{"compound": "a-InGaZnO4", "system": "In atom (bonded to 5 O; 3.97 Å from the defect) at interstitial H (charge +1; as a hydroxyl; nearest metals Ga at 2.3 Å, Ga at 2.4 Å, Zn at 2.6 Å, Zn at 2.6 Å and Ga at 2.9 Å)", "method": "r2SCAN", "remark": "such values missed their lab check, which had only other elements; a learned potential made the glass", "¹¹⁵In C_Q [MHz]": -235, "asymmetry parameter of the nuclear quadrupole interaction": 0.67}